Computed values

crystal  system  method  remark  result
bare cubic TaN(100), distorted  surface Ta atom (bonded to 5 N, and to N of the adsorbate; 0.4 Å below the adsorbate-free surface's top heavy atom; one of 2 alike) beside intact adsorbed W(NtBu)2(NMe2)2, coverage 0.65 per nm²  r2SCAN ΔSCF on r2SCAN+rVV10 geometries  its lab check passed, but had no case like this; the thin slab distorts; the surface is metastable, as it has a lower form; the slab is probably too thin, so it may be 0.4 eV off; at best metastable, as a reacted form is lower; a bond of the surface opens  core-level Ta 4f7/2 binding-energy shift (relative to the substrate's own line) -0.13 eV; initial-state part of the Ta 4f7/2 shift (relative to the substrate's own line) -0.23 eV; final-state (screening) part of the Ta 4f7/2 shift (relative to the substrate's own line) 0.10 eV
zincite (zinc oxide)  technetium replacing zinc, lowest-energy configuration for each charge state  hybrid DFT (HSE06)  the spin is unsure; not checked against measurements  relaxation volume (charge +2, Fermi level at the valence band top) 10.8 Å³; relaxation volume (charge +2, Fermi level at the conduction band bottom) 16.0 Å³; slope of the formation energy with tensile biaxial strain in the (001) plane (charge +2, Fermi level at the valence band top) -176 meV/%; slope of the formation energy with tensile strain under uniaxial stress along [100] (charge +2, Fermi level at the valence band top, minimum over orientations) -52 meV/%; slope of the formation energy with tensile strain under uniaxial stress along [100] (charge +2, Fermi level at the valence band top, maximum over orientations) -45 meV/%
amorphous phase of In-Ga-Zn-O with 2:1:3 cation stoichiometry  In atom (bonded to 5 O at 2.10 to 2.54 Å), defect-free quenched configuration #4  HSE06 on r2SCAN geometries  such values missed their lab check, which had only other elements; a learned potential made the glass  quadrupole coupling C_Q of ¹¹⁵In -89 MHz
non-crystalline silicon oxycarbide containing 9 atom % C but no H (simulation cell Si42C10O64)  reaction Si-O + HBr → Si-Br + H-O of one molecule with one Si-O bond, encounter complex before reaction at one bond chosen for a low-lying saddle point, originally 1.65 Å long, with target Si attached to 3 O and 1 C and departing O to 2 Si at 92° relative to the bond  r2SCAN+rVV10  the glass is a bond-switching model  Bader charge of the attacked Si 3.13 e; Bader charge of the leaving O -1.58 e; Bader charge of the molecule's Br -0.31 e; Bader charge of the transferred H 0.29 e
MgZnO2 in space group Pmc2₁ doped to 2.6×10²¹ cm⁻³ with Hf on the Zn sublattice (12.5% of sites)  ordered alloy phase, periodic dopants in the neutral charge state, undoped r2SCAN lattice vectors, spin-orbit effects omitted  HSE06 on r2SCAN geometries  not checked against measurements; the host is distorted throughout the cell  shift on doping of the lowest level into which the valence band edge splits -0.486 eV; spectral weight of the lowest level into which the valence band edge splits 16 %; shift on doping of the second-lowest level into which the valence band edge splits -0.112 eV; spectral weight of the second-lowest level into which the valence band edge splits 48 %
MoSi2 growth on Si-terminated h-MoSi2(10-11) by thermal ALD with sequential Mo(CO)6 and SiH3N(CH3)2 pulses  doses: 10 Pa for 2 s then 100 Pa for 10 s, with 5 s purges  a mean-field microkinetic model on r2SCAN+rVV10//rev-vdW-DF2 (worse than guessing on published processes)  this model missed its lab check; the model has no sink for the precursor's carbon, so any that stays limits growth; saturation is unsure, as dense layers rebuild the surface; no growth of MoSi2, with solid Si3N4 favoured; that may be false, as this functional puts deposition too far uphill  net Mo growth per cycle (100 °C) 0.00 atoms/nm²; net Si growth per cycle (100 °C) 0.00 atoms/nm²; net Mo growth per cycle (200 °C) 0.00 atoms/nm²; net Si growth per cycle (200 °C) 0.00 atoms/nm²
single adatom of W on Cu(100) with one quarter of its top-layer sites taken by Pd  -  r2SCAN+rVV10  functionals disagree on its spin; the added element's arrangement is assumed  energy change on exchange with a surface atom -1.427 eV
2-atom Mo cluster on Mo(110), with half a layer of O in threefold hollows (2×1)  minimum-energy geometry found, adsorbate–surface reaction allowed  RPBE  the same calculation in r2SCAN+rVV10 missed its lab check; it reacts with the surface, and a lower structure may well be missing  energy per atom relative to the bulk metal 0.91 eV